Computed values

[r2SCAN] Hg2Zn2S3Te (space group Pm), Al substituting for Zn (site 2 of 4), 1 in 8: cell parameter a = 7.171 Å, b-axis lattice constant = 4.102 Å, cell parameter along the c axis = 13.64 Å, mean dopant-site bond length (CN = 4) = 2.386 Å, ΔV_atom/V_atom = 1.081 %
[r2SCAN] Zr6In2N (space group Fm-3m): cell parameter a = 9.006 Å, density ρ = 7.192 g/cm3, ⟨d_NN⟩ = 2.477 Å, shortest nearest-neighbor distance = 2.275 Å
[PBEsol] HoNi2Ge2 (space group I4/mmm) (remark: not the ground state): cell parameter a = 3.990 Å, cell parameter along the c axis = 9.850 Å, density ρ = 9.053 g/cm3, ⟨d_NN⟩ = 2.481 Å, shortest nearest-neighbor distance = 2.328 Å [measured: a = 4.021, c = 9.757 Å (CeAl2Ga2 type)]
[r2SCAN] AuAg3In (space group R3m), Mg substituting for In, 1 in 7: cell parameter a = 3.001 Å, cell parameter along the c axis = 35.36 Å, mean dopant-site bond length (CN = 12) = 2.972 Å, ΔV_atom/V_atom = -1.093 %
[r2SCAN] Zr12InAl3 (space group P4/mmm): cell parameter a = 4.398 Å, cell parameter along the c axis = 17.59 Å
[PBEsol] NiAu3 (space group C2/m): cell parameter a = 5.612 Å, b-axis lattice constant = 5.612 Å, cell parameter along the c axis = 8.311 Å
[r2SCAN] Ba2CuGa3Al4 (space group C222), Tl replacing Ga (5-fold site), 1/9 substitution: cell parameter a = 6.372 Å, b-axis lattice constant = 6.386 Å, cell parameter along the c axis = 11.06 Å, mean dopant-site bond length (CN = 5) = 2.868 Å, ΔV_atom/V_atom = 1.675 %
[r2SCAN] In3PAs2 (space group Pm): cell parameter a = 7.401 Å, b-axis lattice constant = 4.271 Å, cell parameter along the c axis = 10.46 Å
[r2SCAN] Mg2B (space group P-3m1): cell parameter a = 3.142 Å, cell parameter along the c axis = 11.11 Å, density ρ = 2.078 g/cm3, ⟨d_NN⟩ = 2.465 Å, shortest nearest-neighbor distance = 1.814 Å
[r2SCAN] Ru3Ir (space group P63/mmc): cell parameter a = 5.422 Å, cell parameter along the c axis = 4.290 Å
[r2SCAN] Nb3Cu (space group P4/nmm): cell parameter a = 3.282 Å, cell parameter along the c axis = 12.29 Å
[r²SCAN+D3(BJ)] Hf3Te2 (space group I4/mmm), Pb replacing Hf (13-fold site), 1/15 substitution: cell parameter a = 3.715 Å, cell parameter along the c axis = 18.24 Å, mean dopant-site bond length (CN = 13) = 3.345 Å, ΔV_atom/V_atom = 2.143 %
[r2SCAN] Mg7Zn (space group P3m1): cell parameter a = 6.238 Å, cell parameter along the c axis = 5.031 Å
[r²SCAN+D3(BJ)] Bi3S4 (space group R-3m): cell parameter a = 4.186 Å, cell parameter along the c axis = 36.20 Å
[HSE06] Mg2SSe (space group I-42d): cell parameter a = 5.811 Å, cell parameter along the c axis = 11.59 Å, density ρ = 2.709 g/cm3, ⟨d_NN⟩ = 2.488 Å, shortest nearest-neighbor distance = 2.460 Å
[r2SCAN] Rh4NiZnIn2 (space group P4/mmm): cell parameter a = 4.369 Å, cell parameter along the c axis = 6.171 Å
[r²SCAN+D3(BJ)] SiSbSe3 (space group R-3): cell parameter a = 6.691 Å, cell parameter along the c axis = 20.36 Å, density ρ = 4.882 g/cm3, ⟨d_NN⟩ = 2.409 Å, Si–neighbour distance averaged over the 4 closest atoms = 2.286 Å
[PBEsol] Sr2FeTaO6, (010)-oriented film, film thickness ~11 Å (remark: not the ground state): cell parameter a = 5.607 Å, b-axis lattice constant = 9.682 Å, ⟨d_NN⟩ = 2.020 Å, thickness between the outermost atoms = 10.37 Å
[r2SCAN] PdCoO2 delafossite, Zr replacing Pd, 1/7 substitution: cell parameter a = 2.834 Å, cell parameter along the c axis = 18.02 Å, mean dopant-site bond length (CN = 2) = 2.052 Å, ΔV_atom/V_atom = 2.079 %
[PBEsol] V5Se8 (space group C2/m): cell parameter a = 11.67 Å, b-axis lattice constant = 6.864 Å, cell parameter along the c axis = 8.153 Å
[r2SCAN] HfTa2N (space group P4/nmm), Mo replacing Hf, 1/8 substitution: cell parameter a = 3.264 Å, cell parameter along the c axis = 11.24 Å, mean dopant-site bond length (CN = 5) = 2.337 Å, ΔV_atom/V_atom = -0.941 %
[r2SCAN] Na2Ge3P3 (space group P-1): cell parameter a = 3.618 Å, b-axis lattice constant = 9.004 Å, cell parameter along the c axis = 11.36 Å
[r2SCAN] D011 NiAl3, As replacing Al (3-fold site), 1/24 substitution: cell parameter a = 6.553 Å, b-axis lattice constant = 7.359 Å, cell parameter along the c axis = 4.768 Å, mean dopant-site bond length (CN = 3) = 2.429 Å, ΔV_atom/V_atom = 0.359 %
[r2SCAN] TiV3O6 (space group R3m): cell parameter a = 6.063 Å, cell parameter along the c axis = 18.05 Å
[r2SCAN] Ta2Nb (space group P-3m1): cell parameter a = 4.667 Å, cell parameter along the c axis = 2.874 Å, density ρ = 13.93 g/cm3, ⟨d_NN⟩ = 2.837 Å, shortest nearest-neighbor distance = 2.837 Å
[r2SCAN] MgLa2GeO6 (space group R-3), Cr substituting for Ge, 1 in 4: cell parameter a = 5.525 Å, cell parameter along the c axis = 13.32 Å, mean dopant-site bond length (CN = 6) = 1.909 Å, ΔV_atom/V_atom = 0.088 %
[r2SCAN] VGaO3 (space group P63/mmc): cell parameter a = 3.203 Å, cell parameter along the c axis = 11.65 Å
[HSE06] Ta2VO6 (space group C2/m): cell parameter a = 9.880 Å, b-axis lattice constant = 3.744 Å, cell parameter along the c axis = 6.824 Å, density ρ = 7.471 g/cm3, ⟨d_NN⟩ = 1.891 Å, angle between the a and c axes of the conventional cell = 116.4 °
[r2SCAN] In6NP4As (space group P3m1), Sn replacing In (site 2 of 6), 1/18 substitution: cell parameter a = 4.107 Å, cell parameter along the c axis = 20.20 Å, mean dopant-site bond length (CN = 4) = 2.530 Å, ΔV_atom/V_atom = 0.743 %
[r2SCAN] U4Re7Si6 (space group Im-3m), Al replacing Si, 1/12 substitution: cell parameter a = 8.226 Å, mean dopant-site bond length (CN = 5) = 2.633 Å, ΔV_atom/V_atom = 0.371 %
[PBEsol] UPtAl (space group P-62m), In replacing Al, 1/9 substitution: cell parameter a = 6.887 Å, cell parameter along the c axis = 4.151 Å, mean dopant-site bond length (CN = 12) = 3.030 Å, ΔV_atom/V_atom = 1.249 %
[r2SCAN] Ti2S3 (space group R-3), P replacing S, 1/18 substitution: cell parameter a = 5.950 Å, cell parameter along the c axis = 17.34 Å, mean dopant-site bond length (CN = 4) = 2.440 Å, ΔV_atom/V_atom = 0.296 %